Calculations on TiVN [P4/nmm] with r2SCAN yield a volume of 11.0 Å³/atom.
Calculations on CePt$_4$B [P6/mmm] with r2SCAN yield a volume of 16.5 Å³/atom.
With r2SCAN, we obtain for Y$_2$Zr$_3$Si$_4$ [P2$_1$/c] a mean energy of a set of vacancies of 2.25 eV.
With r2SCAN, we obtain for $\mathrm{Ge_{i}}$ in Al$_8$Ge [I4/mmm] (remark: sensitive to the k-mesh, with the framework broken) a binding energy of one added Ge atom of -2.29 eV.
Calculations on NaIn$_3$As$_2$Se$_2$ [P-4m2] with HSE06 yield a theoretical least direct gap of 1.07 eV.
With r2SCAN+rVV10, we obtain for TmNi3As2 [Pmmn] a bulk modulus of 159 GPa.
With r2SCAN+U, we obtain for SrNi4O8 [R-3m] a volume of 12.8 Å³/atom.
Calculations on K2Nb3Se6 [Amm2] with r2SCAN+rVV10 yield a bulk modulus of 53 GPa.
With r2SCAN+rVV10, we obtain for Ba$_2$Ca$_3$Mg$_2$ [I4/mmm] a Young's modulus of 24 GPa.
With r2SCAN+U, we obtain for NiAsO3 [P-31m] a theoretical least direct gap of 2.96 eV and a theoretical band gap with spin-orbit coupling of 2.41 eV.
Calculations on interstitial Zn in Ba2Cu2S3 [C2/m] with the study of a defect in HSE06 (in r2SCAN+rVV10's lattice) yield a defect's donor level by HSE06, below the conduction-band bottom of 1.13 eV and a defect's deepest level by HSE06, from the nearer band edge of 0.46 eV.
Calculations on a (10-14) slab of Nd$_2$InTe [R-3m] with r2SCAN yield a work function of 3.60 eV.